Crystal & Symmetry & System & Theory & Remark & Magnetic moment per atom [μB/atom] \\
\hline
Fe$_{2}$Pd$_{7}$ & P$\bar{6}$2m, #189 & on the lattice of Fe2Ni7 & optPBE-vdW & - & 0.86 \\
YCrO3 & Pnma & - & DFT-r2SCAN & not the ground state & 0.60 \\
Gd$_{2}$CN$_{2}$O$_{2}$ & P$\bar{3}$m1, #164 & +1.5% biaxial strain in the (0001) plane & PBEsol+SOC & - & 1.99 \\
TmCd$_{3}$ & Pm$\bar{3}$m, #221 & - & DFT-PBEsol & - & 0.31 \\
Fe$_{3}$Pt$_{2}$ & P6$_{3}$/mmc, #194 & - & DFT-r2SCAN & - & 2.12 \\
RuNiAl & P3m1, #156 & - & vdW-DF-cx & - & 0.00 \\
NpCo$_{2}$Ge$_{2}$ & I4/mmm, #139 & - & PBEsol+U & - & 0.80 \\
FeAs & I41md & - & DFT-HSE06 & - & 1.46 \\
UAs & P6$_{3}$/mmc, #194 & - & DFT-r2SCAN & - & 1.48 \\
MoRuFe$_{2}$ & P4/mmm, #123 & - & revTPSS & not the ground state & 0.52 \\
CoAg$_{6}$Al & P4/mmm, #123 & - & PBEsol+SOC & - & 0.00 \\
RhNi$_{3}$ & Pmmn, #59 & - & DFT-PBEsol & - & 0.74 \\